Simulation summary

MoSi6W2 (C222, #21), -1.5% uniaxial deformation along [100] / GGA-PBEsol / longest distance from Mo to its first shell of neighbours 2.680 Å / mean transverse strain 0.297 %
CaO6PbZr2 (Pmm2, #25) / PBE0@PBE / calculated smallest direct gap 5.380 eV
AlMo6Pt (Pm-3, #200) / GGA-PBE / density of states within about 0.2 eV of the Fermi level 0.526 states/eV per atom
orthorhombic CuSe / PBE+D3(BJ) / density of states within about 0.4 eV of the Fermi level 0.360 states/eV per atom
ReSeTe, two-dimensional (2D) nanosheet, constrained to the WSeTe lattice / GGA-PBE (remark: without LO-TO splitting) / highest zone-center phonon frequency 261 cm⁻¹
BaP2Pd2 (I4/mmm, #139), initial symmetry C2/m / rev-vdW-DF2 (remark: doubtful) / density of states within about 0.2 eV of the Fermi level 0.449 states/eV per atom
Al6AsP3Sb2 (Pm, #6) / SevenNet-0 (machine-learned potential) / lowest optical phonon at the zone centre (negative if imaginary) 50.48 cm⁻¹
cubic Mg2Sn, under 6 GPa pressure / r2SCAN meta-GGA / calculated smallest direct gap 2.517 eV [experiment: Mg2Sn (Fm-3m) at ambient pressure: smallest direct gap = 1.2 eV]
AgNaSe (P4/nmm, #129) / PBEsol+SOC / calculated band gap 0.00 eV
GePd4Si (P-6m2, #187), under 9 GPa pressure / MACE-MPA-0 (machine-learned potential) / volume 14.2 Å³ per atom
Ge3Si7 (Cm, #8), (100) plane strained biaxially by +2% / GFN1-xTB (tight binding) / volume 23.2 Å³ per atom
ZrAl (P4/mmm) / GGA-PBE / lowest optical phonon at the zone centre (negative if imaginary) 230.4 cm⁻¹
CuGaO4Si (Cc, #9) / r2SCAN meta-GGA (remark: doubtful) / hole mass (harmonic mean over directions) 5.319 m_e
Ga2In2SSe3 (P3m1, #156), (0001) plane strained biaxially by +1.2% / HSE06@PBE / calculated smallest direct gap 0.977 eV
F2HfI2 (Cmmm, #65), -0.8% uniaxial deformation along [100] / SevenNet-l3i5+D3(BJ) (machine-learned potential) / energy relative to the unstrained cell 0.961 meV/atom / uniaxial stress, positive in tension -1.252 GPa
Bi4NO4Br (C2/m) / GGA-PBEsol / mean electron effective mass 0.26 electron masses